HSE06 on r2SCAN+rVV10 geometries run on Ti-substituted Pca2₁ ZrO₂, 12.5% of cation sites, film constrained in plane to the (111) net of the polar phase, biaxially strained by +2%, own lowest-energy orientation, alloy modeled by one Zr₂₈Ti₄O₆₄ SQS (remark: not checked against measurements; the polar phase is strongly distorted; the best-oriented polar phase is strongly distorted) finished: highest filled level relative to the polar Pca21 film's (aligned at the anions) = 0.00 eV, lowest empty level relative to the polar Pca21 film's (aligned at the anions) = 0.00 eV
HSE06 on r2SCAN+rVV10 geometries run on monoclinic (P21/c) ZrO2 with La on 6.25% of the cation sites and compensating vacancies on 1.56% of the O sites, clamped to the polar phase's (001) plane at 0% biaxial strain, in its own lowest orientation, one quasi-random Zr30La2O63 cell (remark: not checked against measurements) finished: highest filled level relative to the polar Pca21 film's (aligned at the anions) = -0.07 eV, lowest empty level relative to the polar Pca21 film's (aligned at the anions) = 0.07 eV
HSE06 on r2SCAN+rVV10 geometries run on o-Hf₀.₅Zr₀.₅O₂ (Pbcn), film constrained in plane to the (011) net of the polar phase, biaxially strained by +2%, own lowest-energy orientation, alloy modeled by one Hf₁₆Zr₁₆O₆₄ SQS (remark: not checked against measurements) finished: highest filled level relative to the polar Pca21 film's (aligned at the anions) = -0.34 eV, lowest empty level relative to the polar Pca21 film's (aligned at the anions) = 0.12 eV